Simulation summary

| compound | space group | system | theory | E_form [eV per atom] |
|---|---|---|---|---|
| Ti2AgCu | P4mm | - | GGA-PBE | -0.1 |
| NiPd | P4/nmm | 2 + 2 superlattice | GGA-PBE | 0.0 |